First-principles data

Compound, Space group, System, Theory, Remark, Result
amorphous oxide of In and Zn in the atomic ratio 1:2, -, "O atom (bonded to 2 In and 2 Zn; 2.75 Å from the defect) at interstitial H (charge -1; as H on metal; nearest metals Zn at 1.6 Å, Zn at 1.9 Å, In at 2.2 Å, Zn at 3.0 Å and In at 3.4 Å)", LAK on r2SCAN geometries, "such values missed their lab check; a learned potential made the glass; usually not the lowest form at this charge; the sign means little, as η is near 1", quadrupole coupling C_Q of ¹⁷O -1.36 MHz
the reaction 7/2 [Al(N(CH3)2)3]2(g) + [NiCl2]2(g) → Ni2Al3(s) + 4 Al(N(CH3)2)2Cl(g) + 13 CH3NCH2(g) + 13/2 H2(g), -, -, rev-vdW-DF2, "this method missed its lab check, putting depositions too far uphill", electronic reaction energy 16.04 eV; reaction free energy with each gas at 1 bar (200 °C) -0.81 eV; reaction free energy with each gas at 1 bar (300 °C) -3.80 eV; reaction free energy with each gas at 1 bar (400 °C) -6.80 eV
wurtzite ZnO(0001) film sandwiched between two Ni(111) electrodes under short-circuit boundary conditions, -, "ferroelectric: 8 cation layers, single domain, electrodes: FCC Ni strained to the ferroelectric, interfaces: abrupt", RPBE on r2SCAN+rVV10 geometries, "not checked against measurements; a band edge is near the Fermi level in r2SCAN+rVV10, so carriers may spill into the film", out-of-plane electric field in the film (negative if it opposes the polarization) 3.9 MV/cm
the reaction AlH3(N(CH3)3)* → AlH2(N(CH3)3)* + H* on Al/Ir-terminated IrAl(110) precovered with 2.9 CH2CHCH2 per nm², -, 1.02 nm² cell, optB88-vdW//rev-vdW-DF2, "the same calculation in rev-vdW-DF2 missed its lab check on clean surfaces' barriers; only an estimate, as no saddle converged", "energy of the transition state relative to the gas-phase reactant -2.31 eV; energy of the transition state less that on the clean surface, both relative to the gas 1.00 eV"
GaSb, No. 216, "Zn substituting for Ga at the Sb core of a 30° Shockley partial, Burgers vector 1/6⟨112⟩, line along ⟨110⟩, glide plane (111), core structure: glide set, with its core atoms paired along the line, one defect per 17.3 Å of line", r2SCAN, -, "distance from Zn to its nearest atom (at the core, charge -1) 2.64 Å; Löwdin charge of Zn (at the core, charge -1) 1.15 e; distance of its best site from the core's centre (charge -1) 2.1 Å; excess Voronoi volume of its best site in the clean core (charge -1) 7.4 %"
amorphous Ga-Zn oxide (Ga:Zn = 5:1), -, "O atom (neighbours Ga at 1.80 Å (which has 4 O), Ga at 1.92 Å (6 O), Zn at 1.95 Å (4 O)), defect-free, quenched sample 7, 1 eV broadening, energy scale calibrated to ZnO's measured peak", r2SCAN with a full core hole, not checked against measurements; a learned potential made the glass, peak cross-section of the O K-edge absorption (1st of 3 peaks) 0.88 Mb; peak cross-section of the O K-edge absorption (2nd of 3 peaks) 1.14 Mb; peak cross-section of the O K-edge absorption (3rd of 3 peaks) 0.35 Mb
AlOs, No. 221, "vacancy-mediated migration of Ru, substitutional on the Al site, paired with an Al vacancy, chemical potentials limited by the elemental phases or spontaneous vacancy formation, competing compounds neglected", optB86b-vdW on r2SCAN geometries, the same calculation in r2SCAN missed its lab check; an upper bound; diffusion in real samples may be far faster, activation energy of diffusion with equilibrium vacancies (Os-rich) 5.66 eV; activation energy of diffusion with equilibrium vacancies (Al-rich) 6.40 eV
polar Pca2₁ Hf0.5Zr0.5O2 with cation-site fractions of 3.12% La and 3.12% P, -, "zero pressure, single Hf15Zr15LaPO64 SQS realization, uniform (no nucleation or domain walls) switching through the tetragonal phase", HSE06 on r2SCAN+rVV10 geometries, not checked against measurements, switching barrier 28.9 meV per formula unit
Mo, No. 229, "Zr randomly substituted for Mo, defect-to-lattice-site ratio 6.0:100", r2SCAN on PBEsol geometries, -, rough share of the projected density of states at the Fermi level (on Mo) 96 %; rough share of the projected density of states at the Fermi level (on Zr) 4 %
bare Ni(111), -, "ordered monolayer of the thiol C6HF5S (R-SH → RS* + ½ H2, R = pentafluorophenyl), 3.85 molecules per nm², 2 per cell", rev-vdW-DF2, this kind of calculation missed its lab check; such changes were mostly too negative, change in work function on coating -0.09 eV
"Si(100)-(2×1), with one H on each dimer atom", -, "etch step (*Si)2(*SiH)SiF + HF(g) + H2O(g) → (*Si)2SiF2 + *SiH2 + H2O(g) (HF breaking the Si-Si dimer bond, with H2O as the proton's relay; doped with P; P in place of a subsurface Si, two bonds from the site), 1.18 nm² cell", r2SCAN+rVV10, "this method missed its lab check on barriers; a higher saddle may lie on the way; a state is metallic, and so sensitive to the k-mesh; for very heavy doping, and the dopant's effect is uncertain by about 0.1 eV; the saddle covers only part of the step", activation barrier (from the adsorbed state) 1.13 eV
"tetragonal (P42/nmc) phase of Hf0.25Zr0.75O2 doped with Gd on 6.25% of cation sites, with 1.56% of the O sites vacant for charge compensation", -, "zero pressure, one Zr23Hf7Gd2O63 SQS", HSE06 on r2SCAN+rVV10 geometries, the same calculation in r2SCAN+rVV10 missed its lab check, energy relative to the polar Pca21 phase 10.7 meV per formula unit
amorphous oxide of Ga and Zn in the atomic ratio 1:2, -, "Ga atom (with a share of the trapped electrons; neighbours O at 1.90, 1.96 and 1.97 Å; nearest metal Zn at 2.38 Å; 2.71 Å from the defect) at an O vacancy holding one H (charge -1; as H on metal; the missing O was bonded to 1 Ga and 2 Zn; nearest metals Zn at 1.3 Å, Zn at 2.0 Å, Ga at 2.7 Å, Ga at 3.2 Å and Ga at 3.4 Å)", r2SCAN, "a learned potential made the glass; metals trap two of the electrons, and in HSE06 such forms are almost never as stable as charge +1", gain of s electrons in the atom's sphere (relative to the same atom without the defect) 0.13
conversion of adsorbed Co(CH2CHCH2)(CO)3 and adsorbed oxygen into adsorbed Co(CH2CHCH2)(CO)2 and adsorbed CO2 on Co(0001), -, -, harmonic transition-state theory on optB88-vdW//rev-vdW-DF2, "the same calculation in rev-vdW-DF2 missed its lab check on barriers; the saddle is only one stage's, and another may be higher; DFT didn't follow the whole path", "log10 of the backward rate constant in s⁻¹ (300 °C, per site at unit coverages) 3.6"
V_O near an interface of HfO2/SiO2/Si(001), -, "a-HfO2, 0.1 Å from interface 3 = 2nd SiO2/HfO2 interface, 2×Hf, 1×Si bonded", r2SCAN, one site in one model; shallow levels aren't counted, stable charge across the gap of Si 0.00 e
clean AlN(10-10) surface, -, "surface Al atom (bonded to 3 N, and to N of the adsorbate; 0.1 Å above the adsorbate-free surface's top heavy atom; one of 3 alike) beside reacted Hf(NEtMe)4 (split into C9H24HfN3 (on Al and N) and C3H8N (on Al)), adsorbate coverage of 0.59 per nm²", r2SCAN on r2SCAN+rVV10 geometries, other products may be lower, "Bader charge of Al (ground state) 2.40 e; Bader charge of Al (with the core hole, counting its charge) 2.65 e; range of the initial-state Al 2p3/2 shifts over the like atoms (highest less lowest) 0.34 eV"
amorphous MgSiO3, -, "reaction Mg-O + NH3 → Mg-NH2 + H-O of one molecule with one Mg-O bond, at one 1.96 Å bond picked as typical, with the attacked Mg bonded to 4 O, and the leaving O to 1 Si and 3 Mg at angles of 90°, 95° and 156° to the bond, at the transition state", r2SCAN+rVV10, a learned potential made the glass; other bonds change too; the attacked bond doesn't fully break, Bader charge of the attacked Mg 1.70 e; Bader charge of the leaving O -1.49 e; Bader charge of the molecule's N -1.58 e; Bader charge of the transferred H 0.61 e
"adsorbed Al monomer on compressively strained Ta(110) (3%, biaxial)", -, -, transition-state theory on r2SCAN+rVV10, not checked against measurements, rate per path of hopping in the easiest direction (25 °C) 1e+08 s⁻¹; rate per path of hopping in the easiest direction (100 °C) 8.9e+08 s⁻¹; rate per path of hopping in the easiest direction (250 °C) 1e+10 s⁻¹; rate per path of hopping in the easiest direction (400 °C) 4e+10 s⁻¹
zinc-blende BP, F-43m, Sr on B's site, r2SCAN with HSE06 band edges, "not converged with the cell's size; unreliable, as a larger cell changes the relaxation energy greatly; this method missed its lab check on levels", relaxation energy (hole capture at charge -1) 0.16 eV; mean phonon energy (hole capture at charge -1) 52 meV
gas-phase ion-pair formation e⁻ + Hf(OMe)4(SMe2) → Hf(OMe)4⁻ + Me2S⁺ + e⁻, -, -, PBE0-D3(BJ)//ωB97X-D3(BJ), not checked against measurements, thermochemical threshold energy at 0 K 9.55 eV
Si2H6 adsorbed at 1.8 C6H6 nm⁻² precoverage on the Si-terminated tetragonal MoSi2(112) surface, -, surface cell area 1.65 nm², optB88-vdW//rev-vdW-DF2, the same calculation in rev-vdW-DF2 missed its lab check on clean surfaces; the clean surface's cell may differ in width, change in adsorption energy from the clean surface (positive if weaker) -0.16 eV
gaseous CoH(chd), -, "name: (1,3-cyclohexadiene)hydridocobalt", CCSD(T)//ωB97X-D3(BJ), not checked against measurements; a ground state's spin is unsure, anion vertical detachment energy 1.18 eV
SiO2/Si0.75Ge0.25(110) strained to Si, -, "O dangling bond (backed by one Si) with F in place of the O (charge 0; 5.8 Å into the amorphous SiO2 from the interface; nearest its centre are F at 0.0 Å, Si at 1.6 Å and O at 2.6 Å) in a stack", PBEsol on HSE06 geometries, atoms' shifts narrowly missed their lab check; one small model of the interface, initial-state O 1s binding-energy shift caused by the defect (one atom 4.2 Å from the defect's centre) 0.01 eV
α-cristobalite SiO2(101) with 4.9 single silanols per nm², -, "reaction O-Co(C5H5)* + N2H4 → O-Co(NHNH2)* + CpH (co-reactant's ligand exchange; following O-H* + CoCp2 → O-Co(C5H5)* + CpH; the grafted Co is bonded to one O and one OH of the surface), 1.63 nm² cell", rev-vdW-DF2//r2SCAN+rVV10, r2SCAN+rVV10 missed its lab check on barriers; a lower path may exist; a spin crossing wasn't calculated; its electronic state is in doubt; the reference surface isn't in its lowest form, transition-state energy (relative to the separated reactants) -0.29 eV
gas-phase oxygen transfer WCp2 + N2O → WOCp2 + N2, -, -, ωB97X-D3(BJ), -, "activation entropy at 298 K and 1 bar (from separated reactants, triplet path) -157.6 J/(mol K); zero-point contribution to the activation enthalpy (from separated reactants, triplet path) 2.6 kJ/mol"
bare (110)-oriented copper surface, -, "Zn atom (in C2H5Zn; bonded to C, and to 5 Cu of the surface) of the adsorbed product of the step ZnEt2 → ZnEt* + Et*, adsorbate coverage of 0.93 per nm²", RPBE ΔSCF on r2SCAN+rVV10 geometries, "its lab check passed, but had no case like this; its calibration, in a metal, may not carry over; the product may have lower forms", "core-level Zn 2p3/2 binding energy (from the Fermi level, calibrated to one measured line) 1021.08 eV"
"ZrO2 (orthorhombic, Pca21, polar) with 1.56% of the anions replaced by N and 1.56% by Cl", -, "no applied stress, Zr32O62NCl model cell, single-domain crystal, axis convention: 1 the longest axis, 3 parallel to P on the fluorite-referenced branch", PBEsol, not checked against measurements, elastic constant C44 78 GPa; elastic constant C55 82 GPa; elastic constant C66 116 GPa
amorphous ZrF4, -, "reaction Zr(NMe2)2* + 2 F* → Zr vacancy + ZrF2(NMe2)2(g) at a top Zr atom (originally bonded to 6 F), 1.39 nm² cell", HSE06-D3(BJ)//r2SCAN+rVV10, not checked against measurements; a state may be metastable; one site of one small amorphous model, desorption energy of the etch product 3.21 eV
2H-MoSe2 (P63/mmc) with a substitutional P_Se density of 5.0×10²⁰ cm⁻³ (1.56% of the Se sublattice), -, "layered bulk, neutral dopants in a periodic supercell, undoped r2SCAN+rVV10 lattice parameters, without SOC", TASK on r2SCAN+rVV10 geometries, not checked against measurements, shift on doping of the lowest level into which the valence band edge splits (minority spin) -0.518 eV; spectral weight of the lowest level into which the valence band edge splits (minority spin) 10 %; shift on doping of the second-lowest level into which the valence band edge splits (minority spin) 0.099 eV; spectral weight of the second-lowest level into which the valence band edge splits (minority spin) 90 %
the gas-phase dissociative electron attachment e⁻ + Cu(nacnac)(CNMe) → Cu(CNMe)⁻ (as loosely held pieces) + nacnac, -, "CNMe: methyl isocyanide, nacnac: N,N'-dimethyl-2,4-pentanediiminato", ωB97M-V//ωB97X-D3(BJ), not checked against measurements, thermochemical threshold energy at 0 K 3.32 eV
o-Hf0.5Zr0.5O2(100) on a-Al2O3, -, Al atom (bonded to 5 O at 1.80 to 1.90 Å; 2.3 Å from the defect's centre; 0.8 Å into the amorphous Al2O3 from the interface) at an O vacancy (charge 0; at the interface) in a stack, HSE06, one small model of the interface; the alloy is an ordered stand-in, intrinsic-atomic-orbital (IAO) charge of Al (ground state) 1.14 e
NbSi2, No. 180, Pd(Si), r2SCAN, -, Bader charge of Pd -0.81 e; magnetic moment of Pd 0 μB; relaxation volume 5.1 Å³; shortest Pd-Si distance 2.53 Å; shortest Pd-Nb distance 2.71 Å